DFT results

| compound | system | functional | remark | co-adsorption energy of both molecules before reaction (negative if bound) [eV] | reaction energy (from the separated reactants to the separated products) [eV] | reaction energy (from the separated reactants to the separated products, at the best site found) [eV] | reaction energy (from the separated reactants to the adsorbed products, before desorption) [eV] | desorption energy of both gaseous products [eV] |
|---|---|---|---|---|---|---|---|---|
| hydroxylated α-cristobalite SiO2(101) with 4.9 single silanols per nm² | reaction O-Fe(iPr-amd)* + H2O + H2O → O-Fe(OH)* + HiPr-amd + H2O (co-reactant's ligand exchange; following O-H* + Fe(iPr-amd)2 → O-Fe(iPr-amd)* + HiPr-amd; the grafted Fe is bonded to one O and one OH of the surface; iPr-amd = N,N'-diisopropylacetamidinato), 1.63 nm² simulation cell | RPBE//r2SCAN+rVV10 | not checked against measurements | -0.60 | -0.26 | -0.37 | -0.74 | 0.48 |